| compound | case | theory | remark | energy to desorb the etch product [eV] |
|---|---|---|---|---|
| fluorinated α-Al2O3(0001), with 15.3 F per nm² | reaction Al(Me2amd)2* + F* → Al vacancy + AlF(Me2amd)2(g) (Me2amd = N,N'-dimethylacetamidinate) at a top Al atom (originally bonded to 3 O and 3 F), 1.37 nm² cell | HSE06-D3(BJ)//r²SCAN+rVV10 | not checked against measurements | 2.26 |
| amorphous AlF3 | reaction Al(PMe3)* + 3 F* → Al vacancy + AlF3(PMe3)(g) at a top Al atom (originally bonded to 5 F), lateral cell area of 1.39 nm² | HSE06-D3(BJ)//r²SCAN+rVV10 | not checked against measurements; a state may be metastable; one site of one small amorphous model | 3.48 |
| Cl-terminated (-111) surface of monoclinic HfO2 with 9.2 Cl atoms per nm² | reaction HfH* + 3 Cl* → Hf vacancy + HfHCl3(g) at a top Hf atom (originally bonded to 4 O and 3 Cl), lateral cell area of 1.31 nm² | rev-vdW-DF2//r²SCAN+rVV10 | not checked against measurements; includes the strain of a crowded layer; may include a rearrangement of the surface | 2.11 |
| clean w-ZnO(10-10) | reaction Zn(acac)2* + 2 H* (on O) → Zn vacancy holding 2 H + Zn(acac)2(g) at a top Zn atom (originally bonded to 3 O), lateral cell area of 1.34 nm² | rev-vdW-DF2//r²SCAN+rVV10 | not checked against measurements; a state may be metastable; crowded by its periodic images | 2.60 |